DFT results

## In6N2P3Sb (Pm), neutral N vacancy (site 1 of 2), 24-atom cell, from the pure elements
r2SCAN meta-GGA results
energy of formation: 0.14 eV

## monoclinic KRbSe5 (Cm, #8), neutral missing potassium atom, 28-atom simulation cell, with respect to the elemental phases
r²SCAN+D3(BJ) results
energy of formation: 3.24 eV

## CaMn2Bi2 (P-3m1), neutral Mn-on-Bi antisite, 30-atom cell, from the pure elements
r2SCAN meta-GGA results
energy of formation: 3.38 eV

## monoclinic CaCoGa4 (P21/m, #11), neutral missing calcium atom, 24-atom simulation cell, with respect to the elemental phases
r²SCAN+rVV10 results
remark: doubtful: it includes the strain energy of another functional's geometry
energy of formation: 3.12 eV

## Li2ScMnS4 (P2/m), neutral Cu interstitial, 32-atom cell, from the pure elements
HSE06 hybrid DFT results
remark: doubtful: it includes the strain energy of another functional's geometry
energy of formation: -0.36 eV

## tetragonal AlScTiZr (P4/nmm, #129), neutral zirconium-on-aluminum antisite, 32-atom simulation cell, with respect to the elemental phases
PET-OMat-S (machine-learned potential) results
energy of formation: 1.50 eV

## rhombohedral AuCu2NiZn4 (R-3m, #166), neutral gold-on-nickel antisite, 32-atom simulation cell, with respect to the elemental phases
HSE06 hybrid DFT results
remark: doubtful: it includes the strain energy of another functional's geometry
energy of formation: 0.09 eV

## Sr2CaPd3Sb4 (P-4m2), neutral Pd-on-Sb antisite (site 2 of 3), 30-atom cell, from the pure elements
HSE06 hybrid DFT results
remark: doubtful: it includes the strain energy of another functional's geometry
energy of formation: 0.24 eV